First-principles data

compound  symmetry  method  remark  v$_t$ (polycrystal) [km s⁻¹]  Debye temperature from elastic wave velocities [K]
In$_4$Sb$_3$P  P$\bar{4}$3m  r²SCAN  -  2.096  217.7
FeCoPd$_4$  P4/mmm  PBEsol  -  2.765  387.0
Sr$_3$Zn$_3$Si$_2$Ge  R32  PET-OMat-S (machine-learned potential)  -  2.805  317.0
TaNb$_2$Si$_4$Ge$_2$  P1  PET-OMAD-S (machine-learned potential)  -  3.879  519.1
KNaLi$_2$Ti$_2$Cr$_2$Se$_8$  C2/m  SevenNet-0 (machine-learned potential)  -  2.269  273.6
Zr$_3$TiCo$_4$Ni$_4$Zn$_4$  I$\bar{4}$2m  SevenNet-0 (machine-learned potential)  doubtful: it relaxed to a cell whose proportions differ from the given one's by over 8%  1.768  249.9
Ga$_6$N$_2$As$_3$Sb  Pmm2  PBEsol  -  2.792  347.0
Mg2AgGaSe3S  Cm  SevenNet-l3i5 (machine-learned potential)  -  1.996  227.2
Sc$_8$Sn$_3$Bi  I4mm  MACE-MPA-0 (machine-learned potential)  -  2.547  291.0
Ti$_4$Fe$_2$Ir$_4$Pd$_2$Zn$_3$Ga  Fmm2  MACE-MPA-0 (machine-learned potential)  -  2.096  291.3
CoPd$_4$Al$_5$  P4/mmm  PBEsol  -  2.633  370.4
CoAg$_2$Cu$_3$  P$\bar{3}$m1  PBEsol  -  2.344  332.3
MnFe$_2$Co$_3$  P4/mmm  PBEsol  -  3.707  550.1
Ba$_2$Ga$_2$Al$_2$Se$_5$S$_3$  P1  PET-OMAD-S+D3(BJ) (machine-learned potential)  -  2.006  225.9
La$_4$SnPbO$_{10}$  P2/m  r²SCAN  -  2.902  402.0
Ta$_4$NbMo  Amm2  PET-OMAD-S (machine-learned potential)  -  1.484  194.2
HfTi$_3$CN$_2$  P1  PET-OMAD-S (machine-learned potential)  -  4.080  598.4
CdMgZnS$_3$  Pm  PET-OMAD-S (machine-learned potential)  -  2.320  276.8
K$_2$PdTe$_2$  Cmc2$_1$  PBEsol  -  1.221  128.1
Mn$_4$Co$_3$Ni  Fmm2  MEAM (force field)  -  2.629  389.7
TiPt$_2$  Immm  PBEsol  -  2.402  325.5
Sc$_8$TeSe$_3$  Amm2  PET-OMat-S (machine-learned potential)  -  2.959  357.7
Ga2AlAsTe2S  Cm  MACE-MPA-0 (machine-learned potential)  -  2.073  226.1
In$_4$Al$_5$GaAs$_8$Bi$_2$  C2  PET-OMat-S (machine-learned potential)  -  2.415  264.0
FeCu$_2$Pt$_2$Pd$_4$  Imm2  SevenNet-0 (machine-learned potential)  -  1.714  237.2
Cd$_2$Zn$_4$STe$_2$Se$_3$  Cm  PET-OMat-S (machine-learned potential)  -  2.013  223.4
FeCoNi  P4/mmm  PBEsol  -  3.313  501.0
Sc10HfZrAg8  I4/mmm  PET-MAD-S 1.6 (machine-learned potential)  -  2.383  288.0
FrK$_2$AgAu$_2$Bi$_2$  C2/m  PET-MAD-S 1.6 (machine-learned potential)  -  1.169  119.1
NbMo4WCN5  Pm, monoclinic  PET-MAD-S 1.6 (machine-learned potential)  -  3.587  547.4
ZnCdSn2Sb4  I-4  LDA  -  1.993  209.4
ZrTi$_3$Fe$_2$As$_3$  Amm2  PET-OMat-S (machine-learned potential)  -  3.298  440.2